Calculated properties

DFT (LDA) gives ordered W₀.₅Mo₀.₅Te₂ (P2₁/m) (remark: doubtful: it includes the strain energy of another functional's geometry) an E_form of -0.14 eV atom⁻¹.